HSE06 hybrid DFT run on trigonal CdO2Se2Sr2Zn [P3m1] finished: bulk modulus = 57 GPa
PET-OMAD-S+D3(BJ) (machine-learned potential) run on hexagonal ILi [P6_3/mmc] finished: bulk modulus = 25 GPa; vs experimental value: ILi (NaCl structure, Fm-3m): bulk modulus = 16.84 GPa (Murnaghan fit to 45 kbar, piston displacement compression)
SevenNet-0 (machine-learned potential) run on orthorhombic B4Co2CrMg [Pmmm] finished: bulk modulus = 240 GPa
PET-OMAD-S (machine-learned potential) run on monoclinic C2NbTa [C2/m] finished: bulk modulus = 240 GPa
r2SCAN meta-GGA run on tetragonal CuPdTi4 [P4/mmm] finished: bulk modulus = 142 GPa
EAM (force field) run on tetragonal Cu2MoZr5 [I4/mmm] (remark: doubtful: it relaxed to a cell whose proportions differ from the given one's by over 8%) finished: bulk modulus = 130 GPa
MACE-MPA-0 (machine-learned potential) run on cubic GaNi2S4 [Fd-3m] finished: bulk modulus = 88 GPa
DFT (PBEsol) run on cubic Cu4PtU [F-43m] finished: bulk modulus = 188 GPa
DFT (PBEsol) run on trigonal Cs2H6MnNa [P-3m1] finished: bulk modulus = 12 GPa
r2SCAN meta-GGA run on InCrGaF6 [C2] finished: bulk modulus = 32 GPa
DFT (PBEsol) run on hexagonal Ag3Ni2Sc3 [P-62m] finished: bulk modulus = 105 GPa
SevenNet-l3i5 (machine-learned potential) run on orthorhombic Ga3NiY4 [Imm2] finished: bulk modulus = 68 GPa
SevenNet-0+D3(BJ) (machine-learned potential) run on triclinic C16H4F6P2S2 [P-1] finished: bulk modulus = 17 GPa
SevenNet-l3i5 (machine-learned potential) run on rhombohedral KSScSe [R3m] finished: bulk modulus = 46 GPa
PET-OMat-S (machine-learned potential) run on Ca2BO3F [R-3c] finished: bulk modulus = 52 GPa
DFT (PBEsol) run on Al4P2AsSb [P3m1] finished: bulk modulus = 72 GPa
DFT (PBEsol) run on orthorhombic GaGeSc [Cmcm] finished: bulk modulus = 88 GPa
PET-OMat-S (machine-learned potential) run on cubic Al2NiPt [Pm-3m] finished: bulk modulus = 170 GPa
DFT-LDA run on Ca2MgZnN [P4/mmm] finished: bulk modulus = 68 GPa
EAM (force field) run on tetragonal AuMgZr [P4/nmm] finished: bulk modulus = 72 GPa
SevenNet-l3i5 (machine-learned potential) run on tetragonal In3Pd12Sn [P4/mmm] finished: bulk modulus = 145 GPa
PET-OMat-S (machine-learned potential) run on cubic Fe7InN2 [Fm-3m] finished: bulk modulus = 178 GPa
HSE06+D3(BJ) run on triclinic C12H18Cd2Cl4N6Se2 [P-1] finished: bulk modulus = 13 GPa
PET-MAD-S 1.6 (machine-learned potential) run on rhombohedral CGa2Hf2 [R-3m] finished: bulk modulus = 112 GPa
DFT (PBEsol) run on cubic MoNb2Ta [Fm-3m], keeping the Nb2WMo lattice finished: bulk modulus = 238 GPa
SevenNet-0 (machine-learned potential) run on orthorhombic AgCuHf2K2Se6 [Amm2] finished: bulk modulus = 28 GPa
MACE-MPA-0 (machine-learned potential) run on monoclinic Ca2LaO6P [P2_1/c] finished: bulk modulus = 131 GPa
DFT (PBEsol) run on orthorhombic AuLa [Pnma] finished: bulk modulus = 76 GPa
PET-MAD-S 1.6 (machine-learned potential) run on AlB2N2P [P3m1] finished: bulk modulus = 212 GPa
PET-OMat-S (machine-learned potential) run on tetragonal Co9InSn2 [P4/mmm] finished: bulk modulus = 146 GPa
r2SCAN meta-GGA run on trigonal Mo4V5 [P-3m1] finished: bulk modulus = 228 GPa
PET-MAD-S 1.6 (machine-learned potential) run on SrPdCu4 [P-6m2] finished: bulk modulus = 82 GPa